crystal	system	method	remark	energy of the doublet relative to the quartet [kJ/mol]
gaseous RhClF5	-	ωB97M-V//ωB97X-D3(BJ)	the doublet is spin-contaminated, so the true gap may be twice this	2.3
gaseous Co(acac)2	acac: acetylacetonate	r²SCAN-D4//PBE0-D3(BJ)	-	17.2